vdW-DF2 gives BaCaBi (P4/nmm) a volume per atom of 42.1 Å3/atom. PBEsol gives Mn substituting for Ni in MgNi2Sb (Fm-3m) (1 in 16) a ΔE$_{sub}$ of 0.91 eV.